First-principles data

Crystal & Symmetry & Case & Theory & Remark & ¹¹B isotropic HFCC [MHz] & ¹¹B anisotropic hyperfine constant b (A∥ = a + 2b) [MHz] \\
\hline
BN & F-43m, No. 216 & carbon–carbon complex (CN–CN), charge +1, spin 1/2, about C2v symmetry, nucleus: B with 3 N at 1.51 to 1.53 Å, 1.93 Å from the atom with the most spin, mean of 2 alike & hybrid DFT (HSE06) & in a test radical the isotropic part was over 25% off the all-electron value & -2.32 & 4.15 \\